Simulation summary

crystal  system  functional  remark  result
amorphous InGaZnO4 of low density (5.24 g/cm³)  O atom (bonded to 1 In and 2 Ga; 2.76 Å from the defect) at an O vacancy (charge 0; the missing O was bonded to 1 Ga and 2 Zn; nearest metals Zn at 1.4 Å, Zn at 1.6 Å, Ga at 1.6 Å, Zn at 3.5 Å and Ga at 3.6 Å)  HSE06 on r2SCAN geometries  such values missed their lab check; a learned potential made the glass  ¹⁷O C_Q 5.55 MHz
hydroxylated α-cristobalite SiO2(101) with 4.9 single silanols per nm²  reaction O-Hf(C5H5)(NMe2)2* + O3 → O-Hf(NMe2)2(C5H5O3)* (oxidant's insertion; following O-H* + HfCp(NMe2)3 → O-Hf(C5H5)(NMe2)2* + HNMe2; the grafted Hf is bonded to one O of the surface), 1.63 nm² simulation cell  transition-state theory on rev-vdW-DF2//r2SCAN+rVV10  not checked against measurements; a lower path may exist; a spin crossing wasn't calculated; an electron probably moves on adsorption; its electronic state is in doubt; one determinant describes ozone poorly; the surface has already gained unpaired spins  log10 of the rate constant in s⁻¹ from the adsorbed state at 100 °C 6.4; log10 of the rate constant in s⁻¹ from the adsorbed state at 200 °C 7.5; log10 of the rate constant in s⁻¹ from the adsorbed state at 300 °C 8.2; log10 of the rate constant in s⁻¹ from the adsorbed state at 400 °C 8.7